formula; system; method; remark; result
PtSe2 monolayer on a polar CuGaP2Se6 monolayer; √3×√3/1×1 supercell, twist angle 30°, polar layer strained to match, its polarization pointing away from PtSe2, which is on its Cu-free side; rev-vdW-DF2 with spin-orbit coupling; not checked against measurements; "valence band offset (VBO) of PtSe2 measured upward from the polar layer's valence band edge 0.414 eV; PtSe2 VBM vs. vacuum below the polar layer -5.213 eV; CBO (PtSe2 CBM minus polar-layer CBM) 0.746 eV; conduction band minimum of PtSe2 relative to the vacuum level below the polar layer -4.090 eV"
monolayer boron phosphide on a polar monolayer of α-In2Se3-type Ga2Se3; 2×2 on √3×√3 cells, rotated by 30°, the polar layer strained to fit, the polar layer's dipole away from boron phosphide, which lies on its sixfold side; rev-vdW-DF2 with spin-orbit coupling; not checked against measurements; "valence band offset (boron phosphide's edge minus the polar layer's) 0.323 eV; valence band edge of boron phosphide relative to the vacuum below the polar layer -4.475 eV; conduction band offset (boron phosphide's edge minus the polar layer's) 0.798 eV; conduction band edge of boron phosphide relative to the vacuum below the polar layer -3.047 eV"